DFT results

DFT-PBEsol predicts that O on the N site (site 1 of 3) in Ti3Hf2N5 [C2/m] (1 out of 15) has a substitution energy E_sub of -1.56 eV. r²SCAN+D3(BJ)-ATM predicts that F on the O site in TiO2 [P3121] (1 out of 18) has a total spin magnetic moment of the cell of 0.998 μB and a maximum atom-resolved spin moment of 0.210 μB. DFT-PBE gives the (110) surface of Rb2KCrF6 [Fm-3m] (6.3 Å film) an average nearest-neighbor distance of 2.168 Å, a film thickness (nucleus to nucleus) of 5.093 Å and a shortest interatomic distance of 1.896 Å. DFT-PBE predicts that a neutral Zn vacancy in CdZnSSe [Pmm2] (32-atom cell) (remark: doubtful) has a total spin magnetic moment of the cell of 0.350 μB and a maximum atom-resolved spin moment of 0.027 μB. DFT (LDA) predicts that Cl on the C site (next to 5 Ta) in NbTa3C4 [P-6m2] (1 out of 16) (remark: doubtful: it includes the strain energy of another functional's geometry) has a substitution energy E_sub of 2.63 eV. DFT-PBE predicts that a (100)-oriented VTaO5 surface [Pmn21] (9.4-Å-thick slab) has an average nearest-neighbor distance of 1.763 Å, a film thickness (nucleus to nucleus) of 8.414 Å and a shortest interatomic distance of 1.594 Å. DFT-r2SCAN predicts that a (110)-cut slab of Co2MnSi (approximately 8 Å thick) has a net spin moment of 1.30 μB per atom. DFT-PBEsol gives a (001)-cut slab of W2Ta (slab thickness ca. 14 Å, Miller indices {110} in the underlying cubic lattice, Mo substitution at the outermost W positions) a density of states N(E) averaged over approximately E_F ± 0.2 eV of 0.625 states/eV per atom. PET-MAD-S 1.6 (machine-learned potential) predicts that CuAgBr2 [R3m] has a second-order elastic constant C44 of 1.28 GPa, a ν_H of 0.452, a polycrystalline longitudinal elastic wave velocity v_l of 2.890 km s⁻¹, a transverse sound velocity v_t of the polycrystalline aggregate of 0.855 km s⁻¹ and a Debye temperature (elastic) of 98.09 K. DFT-r2SCAN predicts that the (110) surface of Fe3CoB2 [Fmm2] (8.8 Å film) (remark: doubtful) has an electron work function of 4.24 eV. optB88-vdW gives Zn on the Ag site in In2AgNa3 [Fd-3m] (1 out of 4) a density of states N(E) averaged over approximately E_F ± 0.4 eV of 0.340 states/eV per atom. PET-OMat-S (machine-learned potential) predicts that Mn on the Ni site (site 3 of 3) in NiCuS2 [P3m1] (1 out of 9) has a substitution energy E_sub of -0.36 eV.